Simulation summary

| formula | space group | system | theory | remark | result | measured |
|---|---|---|---|---|---|---|
| Sn3Cd3SSe5 | P3m1 | - | PET-OMat-S (machine-learned potential) | - | V/N 33.2 Å^3/atom | - |
| ZnLuAlTe4 | I-4, #82 | - | DSH | - | calculated minimum direct band gap 2.887 eV | - |
| Cd2Zn2Se3Te | P3m1, #156 | - | PBE0 | - | calculated minimum direct band gap 1.396 eV; 50th-percentile optical transition energy 6.381 eV | - |
| Ti3HfO | Pm-3m | - | SevenNet-0 (machine-learned potential) | - | aggregate compressional wave velocity V_P 5.186 km/s; transverse wave speed c_T in a polycrystalline solid 1.607 km/s; θ_D from elastic constants 219.4 K | - |
| SrPbSe2 | P4/mmm, #123 | - | GLLB-SC | - | calculated energy gap 1.68 eV | - |
| CrPt4RhP | P4/mmm, #123 | - | DFT-PBEsol | - | magnetization M 0.36 Bohr magnetons per atom | - |
| K2Au2TiTe4 | C222, #21 | - | PET-MAD-S 1.6 (machine-learned potential) | - | lowest zone-centre optic mode frequency (negative when imaginary) 10.46 1/cm | - |
| La2Cu2S5 | P42/m | - | DFT-r2SCAN | - | stiffness matrix element C33 143.8 GPa; stiffness matrix element C44 15.08 GPa; Poisson's ratio (Hill) 0.356; aggregate compressional wave velocity V_P 4.670 km/s; transverse wave speed c_T in a polycrystalline solid 2.208 km/s; θ_D from elastic constants 263.2 K | - |
| SrCoPdO6 | P-31c, #163 | - | DFT-r2SCAN | - | V/N 13.1 Å^3/atom | - |
| Ti2CoPd2Si4 | P-3m1, #164 | uniaxial strain ε = +1.6% along [11-20] | HISS | - | DOS near E_F (about ±0.2 eV) 0.412 states/eV per atom; strain energy per atom 1.389 meV/atom; stress along the uniaxial loading direction (positive for tension) 1.937 GPa | - |
| Cu3Ag2Zn | Cmmm, #65 | - | DFT-PBEsol | - | DOS near E_F (about ±0.4 eV) 0.288 states/eV per atom | - |
| Sn2Cr3Te8 | C2/m | - | PBEsol+DMFT | - | long-time d-shell moment in the paramagnet (maximum over sites) 3.320 μB; largest instantaneous d-electron local moment 3.551 μB | - |
| ε-Bi2O3 | Pccn | +2% uniaxial strain along [100], other dimensions held | GW (G0W0@r²SCAN) | - | strong-absorption onset (α = 10 μm⁻¹) 4.133 eV; R(589 nm) 15.52 %; refractive index n (λ = 589 nm) 2.300; k at 589 nm 0.000; refractive index n (λ = 193 nm) 2.447; k at 193 nm 1.531 | unstrained Bi2O3 (P21/c): refractive index = 2.45 (at 589 nm) |
| hexagonal NbSi2 | - | +3% biaxial strain parallel to (10-10), zero out-of-plane strain | PET-OMat-S (machine-learned potential) | - | strain energy per atom 33.84 meV/atom; mean in-plane stress (negative in compression) 11.38 GPa | - |
| C18H14O2Se2 | P-1, #2 | under an applied pressure of 2 GPa | r²SCAN+D3(BJ) | - | maximum first-shell Se–neighbour separation r_max 1.872 angstrom; volume change -11.05 % | - |
| RbAg2AuS2 | C2/c, #15 | - | DFT-PBEsol | - | m_e* 0.42 m_0 | - |
| FePb | P6/mmm | - | DFT (LDA) | - | V/N 18.2 Å^3/atom | - |
| Sr2Au3AlGe4 | P-4m2, #115 | uniaxial strain ε = -0.8% along [001] | DFT-PBEsol | - | DOS near E_F (about ±0.2 eV) 0.302 states/eV per atom; strain energy per atom 0.263 meV/atom; stress along the uniaxial loading direction (positive for tension) -0.520 GPa | - |
| ScIrNiGe2 | I-4m2, #119 | - | OFR2 | doubtful: it includes the strain energy of another functional's geometry | formation energy -0.57 eV atom⁻¹ | - |
| LaAu2Cd2 | I4/mmm, #139 | - | WC | - | DOS near E_F (about ±0.2 eV) 0.534 states/eV per atom | - |
| GdScP2 | R-3m, #166 | - | DFT-PBEsol | - | D_calc 5.404 g cm⁻³; avg. NN distance r_NN 2.698 angstrom; a-axis length 3.862 angstrom; lattice constant c 18.85 angstrom; average of the 6 shortest interatomic distances from the Gd site 2.791 angstrom | - |
| MoCo5 | Cmmm, #65 | -1.5% biaxial strain parallel to (100) | DFT-r2SCAN | - | DOS near E_F (about ±0.2 eV) 0.924 states/eV per atom; near-E_F spin polarization -32.00 %; maximum atom-resolved spin moment 1.717 μB; strain energy per atom 4.335 meV/atom; mean in-plane stress (negative in compression) -4.048 GPa | - |
| Co2NiCu | P4mm, #99 | - | PET-OMat-S (machine-learned potential) | - | stiffness matrix element C44 121.1 GPa; Poisson's ratio (Hill) 0.301; aggregate compressional wave velocity V_P 5.604 km/s; transverse wave speed c_T in a polycrystalline solid 2.992 km/s; θ_D from elastic constants 446.7 K | - |
| Na5H4F | R-3m, #166 | - | DFT-HSE06 | - | a-axis length 3.370 angstrom; lattice constant c 41.31 angstrom; D_calc 1.691 g cm⁻³; avg. NN distance r_NN 2.380 angstrom; minimum first-shell distance around H 2.390 angstrom; maximum first-shell H–neighbour separation r_max 2.392 angstrom | - |
| KMoOsO6 | P-31c, #163 | - | N12 | - | DOS near E_F (about ±0.4 eV) 0.370 states/eV per atom; near-E_F spin polarization 17.34 %; maximum atom-resolved spin moment 1.562 μB | - |
| CrAs2 | Pnn2 | - | DFT-r2SCAN | - | V/N 17.7 Å^3/atom | - |
| Al4SSe5 | C2/m, #12 | - | DFT-r2SCAN | - | formation energy -0.88 eV atom⁻¹ | - |
| CsV2S2O | P4/mmm, #123 | - | DFT (LDA) | - | DOS near E_F (about ±0.4 eV) 0.450 states/eV per atom; maximum atom-resolved spin moment 1.522 μB | - |
| CaLaCuS3 | Cmcm, #63 | - | MACE-MPA-0 (machine-learned potential) | - | Voigt–Reuss–Hill shear modulus 22.62 GPa; Hill-averaged Young's modulus 58.75 GPa; Poisson's ratio (Hill) 0.298; aggregate compressional wave velocity V_P 4.364 km/s; transverse wave speed c_T in a polycrystalline solid 2.339 km/s; θ_D from elastic constants 274.8 K | - |
| C2N2O2Se | Pnma | at 1 GPa | rVV10 | - | m_e* 1.88 m_0 | - |
| LiCd2InTe4 | I-42m, #121 | - | DFT-HSE06 | doubtful: it includes the strain energy of another functional's geometry | formation energy -0.68 eV atom⁻¹ | - |
| ScAuSn | P-62m, #189 | - | BLYP | - | DOS near E_F (about ±0.2 eV) 0.640 states/eV per atom | - |